Simulation summary

Task: estimate the r2SCAN meta-GGA result for GaN (space group Fm-3m, no. 225) (lattice fixed to that of AlN).
Answer: calculated bandgap 2.09 eV
In experiments on unstrained GaN (hexagonal), the band gap is 3.4 eV (298 K, direct, approximate).

Q: What does DFT (PBE) give for Ni4AgZn5 (space group P4/mmm)?
A: The calculated bandgap is 0.00 eV.